According to LAK, the rubidium zinc phosphide RbZn₄P₃ (P4/mmm) has a calculated band gap of 0.78 eV.
According to HSE06, Sr₃SCl₄ (P3m1) has a calculated band gap of 5.02 eV.
According to HSE06, the sodium gold sulfide NaAuS₂ (Pmmm) has a calculated band gap of 0.70 eV.
At the r2SCAN level, LiAg₃SeS (P6̄m2) shows a calculated band gap of 0.00 eV.
According to HSE06, the ytterbium lutetium oxide YbLuO₃ (R3c) has a calculated band gap of 4.96 eV.
At the HSE06 level, KNaAu2O4 (P2/m) shows a calculated band gap of 2.91 eV.
At the HSE06 level, CsK2As (Fm-3m) shows a calculated band gap of 1.57 eV.
According to HSE06, ordered Hg₀.₅Cd₀.₅S (P3m1) has a calculated band gap of 1.15 eV.